First-principles data

We ran GGA-PBEsol on NbTi$_2$VO$_8$ in Cmm2 and found that its mean atomic volume is 10.6 Å³ per atom.
When W$_2$ZnLa$_2$Ba$_2$O$_{12}$ in R$\bar{3}$ is calculated with r²SCAN, the mean atomic volume is 13.6 Å³ per atom.
When CoCaSr$_2$S$_6$ in P2$_1$/c is calculated with GGA-PBEsol, the mean atomic volume is 21.0 Å³ per atom.
When Sr2Os4GeP3 in Amm2 is calculated with CHGNet 0.3.0 (machine-learned potential), the mean atomic volume is 19.4 Å³ per atom.